Simulation summary

compound & symmetry & system & functional & result \\
\hline
La2Pd3RuGe4 & P-4m2, #115 & V_Ge× center (site 1 of 3), supercell size: 30 atoms & HSE12s & average DOS within approximately ±0.4 eV of the Fermi level 0.392 states/eV per atom \\
Sc3AsS2 & C2/m, #12 & - & DFT-LDA & average DOS within approximately ±0.4 eV of the Fermi level 0.467 states/eV per atom \\
Ta4MoS10 & R3m, #160 & - & DFT (PBEsol) & average DOS within approximately ±0.4 eV of the Fermi level 0.509 states/eV per atom \\
Ge2Si5C5Sn2 & R3m, #160 & Ge_Sn× center (site 1 of 2), supercell size: 42 atoms & r2SCAN meta-GGA & average DOS within approximately ±0.4 eV of the Fermi level 0.122 states/eV per atom \\
V2Mo2Al3 & R-3m, #166 & - & HSE06 hybrid DFT & average DOS within approximately ±0.4 eV of the Fermi level 0.500 states/eV per atom \\
Mg3Ag2Ga9 & C2/m, #12 & - & HSEsol & average DOS within approximately ±0.4 eV of the Fermi level 0.233 states/eV per atom \\
MgZr2In & P4/mmm, #123 & - & r2SCAN meta-GGA & average DOS within approximately ±0.4 eV of the Fermi level 0.778 states/eV per atom \\
Nb4Al3 & Cmmm & Zn substituting for Al, 1 in 12 & HSE06 hybrid DFT & average DOS within approximately ±0.4 eV of the Fermi level 0.588 states/eV per atom \\
MnRh3Ga2 & P-3m1 & - & BEEF-vdW & average DOS within approximately ±0.4 eV of the Fermi level 0.353 states/eV per atom; DOS spin polarization near E_F 33.94 %; max. atomic spin moment m_s 3.658 μB \\
CaLa2SbN & P4/mmm, #123 & La_Ca× center, supercell size: 40 atoms & DFT (PBEsol) & average DOS within approximately ±0.4 eV of the Fermi level 0.641 states/eV per atom \\
LiMn3S4F2 & P-3m1, #164 & P_S center (3-fold site), 1 in every 12 substituted & mBEEF & average DOS within approximately ±0.4 eV of the Fermi level 0.320 states/eV per atom; DOS spin polarization near E_F 85.22 %; total spin moment m_s of the cell 35.11 μB; max. atomic spin moment m_s 4.359 μB \\
Ca4In3 & R-3, #148 & - & HSE06 hybrid DFT & average DOS within approximately ±0.4 eV of the Fermi level 0.402 states/eV per atom \\
HfZn3Ga3 & R-3m, #166 & Sn_Ga center, 1 in every 12 substituted & r2SCAN meta-GGA & average DOS within approximately ±0.4 eV of the Fermi level 0.235 states/eV per atom \\
LaCu10In & Pmmm & neutral Cu vacancy (site 4 of 5), 24-atom cell & HSE06 hybrid DFT & average DOS within approximately ±0.4 eV of the Fermi level 0.322 states/eV per atom \\
Hf3Rh2Al3 & P-62m, #189 & - & optB88-vdW & average DOS within approximately ±0.4 eV of the Fermi level 0.514 states/eV per atom \\
HfTaMn2 & P4/mmm, #123 & Sc_Hf center, 1 in every 8 substituted & r2SCAN meta-GGA & average DOS within approximately ±0.4 eV of the Fermi level 0.807 states/eV per atom; DOS spin polarization near E_F -55.88 %; max. atomic spin moment m_s 0.647 μB \\
Sc5Ge3 & P63/mcm & Ru substituting for Ge, 1 in 12 & DFT (PBEsol) & average DOS within approximately ±0.4 eV of the Fermi level 0.689 states/eV per atom \\
Hf2TaMoSi2 & Pmn21, #31 & V_Si× center (next to 5 Hf, 1 Mo and 3 Ta), supercell size: 24 atoms & DFT (PBEsol) & average DOS within approximately ±0.4 eV of the Fermi level 0.484 states/eV per atom \\
Nb5Ru & P4/mmm, #123 & V_Nb× center (site 3 of 3), supercell size: 24 atoms & r2SCAN meta-GGA & average DOS within approximately ±0.4 eV of the Fermi level 0.851 states/eV per atom \\
Pt2PdNi4 & R3m & Al substituting for Ni (next to 9 Ni and 3 Pd), 6.25% Al & r2SCAN+rVV10 & average DOS within approximately ±0.4 eV of the Fermi level 0.812 states/eV per atom; DOS spin polarization near E_F -54.63 %; total spin moment m_s of the cell 14.35 μB; max. atomic spin moment m_s 1.062 μB \\
HfTiGe4 & C2/m & - & HSE06 hybrid DFT & average DOS within approximately ±0.4 eV of the Fermi level 0.425 states/eV per atom \\
Sr4YSe5 & I4/m, #87 & Te_Se center (next to 4 Sr and 2 Y), 1 in every 15 substituted & MS-PBEl & average DOS within approximately ±0.4 eV of the Fermi level 0.268 states/eV per atom \\
PdPtSb2 & P-3m1, #164 & Sn_Sb center, 1 in every 18 substituted & HISS & average DOS within approximately ±0.4 eV of the Fermi level 0.350 states/eV per atom \\
Mg3Y3IrCuZn & P3, #143 & Mg_Y× center, supercell size: 27 atoms & DFT (PBEsol) & average DOS within approximately ±0.4 eV of the Fermi level 0.718 states/eV per atom \\
Y4Ag2InGa & R-3m, #166 & Ga_Y× center (14-fold site), supercell size: 32 atoms & DFT (PBEsol) & average DOS within approximately ±0.4 eV of the Fermi level 0.733 states/eV per atom \\
Sc4GeAsTe2 & P2/m, #10 & Ge_Sc× center (next to 1 As, 2 Ge and 3 Te), supercell size: 32 atoms & DFT-LDA & average DOS within approximately ±0.4 eV of the Fermi level 0.321 states/eV per atom \\
BaPtSn3 & I4mm, #107 & - & vdW-DF3-opt2 & average DOS within approximately ±0.4 eV of the Fermi level 0.347 states/eV per atom \\
ZrTiN & C2/m, #12 & V_Zr× center, supercell size: 36 atoms & DFT (PBEsol) & average DOS within approximately ±0.4 eV of the Fermi level 0.745 states/eV per atom \\
NbIr7 & Fm-3m, #225 & V_Ir× center (next to 10 Ir and 2 Nb), supercell size: 32 atoms & MGGAC & average DOS within approximately ±0.4 eV of the Fermi level 0.754 states/eV per atom \\
Ca2IrSn8 & P4/mmm, #123 & Sr_Ca center, 1 in every 8 substituted & LAK & average DOS within approximately ±0.4 eV of the Fermi level 0.354 states/eV per atom \\
NbWMo2Si8 & I4/mmm & neutral Si vacancy (next to 4 Mo, 5 Si and 1 W), 24-atom cell & DFT (PBEsol) & average DOS within approximately ±0.4 eV of the Fermi level 0.409 states/eV per atom \\
Ti8CN3 & P-4m2, #115 & S_N center (site 1 of 2), 1 in every 6 substituted & r2SCAN meta-GGA & average DOS within approximately ±0.4 eV of the Fermi level 0.507 states/eV per atom \\